DFT results

At the transition-state theory on ωB97M-V//r2SCAN+rVV10 level, the reaction Ru(chd)(CO)3 → RuC9H8O3(NH2)* (in which the surface's Si-N bond parts, with what it took from the surface in brackets; Ru(chd)(CO)3 = tricarbonyl(1,3-cyclohexadiene)ruthenium) on amorphous Si3N4 with 4.3 NH2 and 4.3 NH per nm² (1.16 nm² cell, gas at 10 Pa) (remark: r2SCAN+rVV10 missed its lab check on sticking probabilities; its edge-sharing tetrahedra may be unusually reactive; one patch of a glass that a learned potential made; the slab has a lower form; with estimated vibrations) shows a log10 k_fwd (k_fwd in s⁻¹, adsorbed reactant) at 250 °C of -6.7.

At the transition-state theory on ωB97M-V//r2SCAN+rVV10 level, the reaction O-H* + Mo(cht)(CO)3 → O-Mo(CO)3(cht·H)* (Mo(cht)(CO)3 = tricarbonyl(cycloheptatriene)molybdenum) at a full inhibitor layer of trimethoxy(propyl)silane (bound by Si(nPr)(OMe)3 + H* → SiC5H13O2* + CH4O; 2.8 per nm²) on amorphous SiO₂ surface with an OH density of 4.1 nm⁻² (1.45 nm² cell, gas at 10 Pa) (remark: not checked against measurements; from a constrained structure, not a true saddle; one patch of a glass that a learned potential made; the slab has a lower form; with estimated vibrations) shows a log10 k_fwd (k_fwd in s⁻¹, adsorbed reactant) at 250 °C of -14.6.